In the lab, BaO (rock salt, Fm-3m) shows a longitudinal speed of sound of 4.528 km/s (296 K, adiabatic, Hill average of single-crystal constants, ultrasonic pulse), a transverse speed of sound of 2.476 km/s (296 K, adiabatic, Hill average of single-crystal constants, ultrasonic pulse) and a Debye temperature of 290.9 K (298 K, from elastic constants, Hill average of single-crystal elastic constants, ultrasonic pulse). We ran AM05 on BaO [F-43m, cubic] and found that its speed of sound (longitudinal, polycrystalline) is 3.718 km s⁻¹, its aggregate shear-wave velocity V_S is 1.442 km s⁻¹ and its θ_D^el is 164.9 K. We ran HSE on AlGaOSc6 [F-43m, cubic] and found that its speed of sound (longitudinal, polycrystalline) is 6.341 km s⁻¹, its aggregate shear-wave velocity V_S is 3.624 km s⁻¹ and its θ_D^el is 450.0 K. When W2Ru2Cu3Ni [Fmmm] is calculated with GGA-PBEsol, the speed of sound (longitudinal, polycrystalline) is 5.139 km s⁻¹, the aggregate shear-wave velocity V_S is 2.275 km s⁻¹ and the θ_D^el is 326.4 K. We ran GGA-PBEsol on InNaNbRh [F-43m, cubic] and found that its speed of sound (longitudinal, polycrystalline) is 5.005 km s⁻¹, its aggregate shear-wave velocity V_S is 2.595 km s⁻¹ and its θ_D^el is 338.1 K. When zincblende BaS is calculated with BEEF-vdW, the speed of sound (longitudinal, polycrystalline) is 3.183 km s⁻¹, the aggregate shear-wave velocity V_S is 1.129 km s⁻¹ and the θ_D^el is 107.9 K. We ran GGA-PBEsol on MnSn2Te4 [C2/m, monoclinic] and found that its speed of sound (longitudinal, polycrystalline) is 2.806 km s⁻¹, its aggregate shear-wave velocity V_S is 1.294 km s⁻¹ and its θ_D^el is 141.4 K. When NTa3Zn2 [P4_132, cubic] is calculated with GGA-PBEsol, the speed of sound (longitudinal, polycrystalline) is 5.390 km s⁻¹, the aggregate shear-wave velocity V_S is 3.089 km s⁻¹ and the θ_D^el is 426.1 K. We ran GGA-PBEsol on Hf2TiMo9 [Immm] and found that its speed of sound (longitudinal, polycrystalline) is 5.608 km s⁻¹, its aggregate shear-wave velocity V_S is 2.854 km s⁻¹ and its θ_D^el is 377.8 K.